M'-lutetium tantalate (010), t_film = 10.8 Å by PBEsol => calculated band-gap energy 4.1 eV
hexagonal vanadium monoselenide (space group P6₃/mmc) by HSE03 (remark: not the ground state) => calculated band-gap energy 0.0 eV